First-principles data

compound  space group  system  method  remark  result  observed
MgGe2O5  Cmcm  -  optB88-vdW  doubtful: it includes the strain energy of another functional's geometry  E_f -2.09 eV atom⁻¹  -
LaSc2F3At6  Cm  -  PET-MAD-S 1.6+D3(BJ) (machine-learned potential)  -  lowest zone-centre optic mode frequency (negative when imaginary) 46.00 cm⁻¹  -
rhombohedral BiAlO3  -  biaxially strained by +2.4% in the (11-20) plane, cell otherwise fixed  PBEsol  -  total (electronic + ionic) dielectric constant 44.7  unstrained BiAlO3 (rhombohedral, R3c): static permittivity = 94.2 (ceramic, 298 K)
Co-Cu compound CoCu5  Cmmm  at the lattice parameters of PdCu5  AM05  -  density of states within about 0.2 eV of the Fermi energy 0.910 states/eV per atom; spin polarization ratio near the Fermi energy -67.67 %; largest local magnetic moment (spin contribution) 1.402 μ_B  -
K2TeO4  I4/mmm  -  MACE-MPA-0 (machine-learned potential)  -  shear modulus (VRH average) 35.17 GPa; E_VRH 83.19 GPa; single-crystal elastic constant C11 159.8 GPa; single-crystal elastic constant C12 19.57 GPa; single-crystal elastic constant C13 16.79 GPa; single-crystal elastic constant C33 41.76 GPa  -
hafnium tantalum nickel silicide (HfTaNiSi3)  Amm2  -  MACE-MPA-0 (machine-learned potential)  without LO-TO splitting  highest optical phonon frequency at Γ 338 cm⁻¹  -
Na2Mg2PSb  P4mm  -  PBEsol  doubtful  ε∞ (isotropic average) 8.431; static refractive index n(0) averaged over directions 2.904  -
LuGaB2O6  R-3  -  r²SCAN  -  E_f -2.86 eV atom⁻¹  -
La-In-Ga-Al compound La2InGa3Al4  Amm2  -  PBEsol  -  E_f -0.44 eV atom⁻¹  -
Si3CO8  C2  -  LDA  -  E_f -2.63 eV atom⁻¹  -
Sc3SiTe2  Immm  -  HSE06  -  bulk modulus 72 GPa  -
barium strontium tin sulfide (Ba3Sr2SnS6)  C2  -  HSE06  -  calculated band-gap energy 2.66 eV  -
Ta-Ir-Co-Al compound TaIrCoAl  R3m  (110) biaxial strain, ε = -2%  PBEsol  -  net magnetization 0.00 Bohr magnetons per atom  -
calcium hafnium titanium antimonide (Ca2HfTiSb4)  P2/m  -  MACE-MPA-0 (machine-learned potential)  -  atomic volume 27.3 Å³/atom  -
indium gallium aluminum phosphide (In2GaAlP4)  Pm  -  r²SCAN  without LO-TO splitting  highest optical phonon frequency at Γ 422 cm⁻¹  -
CdHg2ZnTe3S  Cm  -  Stillinger-Weber (force field)  -  atomic volume 30.0 Å³/atom  -